DFT results

Mg2Ge3O8 (space group P4332), element: O
functional: harmonic phonons in HSE06 (as a correction to r2SCAN's)
per-axis RMS thermal displacement of O atoms at 0 K from HSE06: 0.0513 Å
per-axis RMS thermal displacement of O atoms at 298 K from HSE06: 0.072 Å

MgPtO3 (space group R-3), element: O
functional: harmonic phonons in HSE06 (as a correction to r2SCAN's)
per-axis RMS thermal displacement of O atoms at 0 K from HSE06: 0.0498 Å
per-axis RMS thermal displacement of O atoms at 298 K from HSE06: 0.069 Å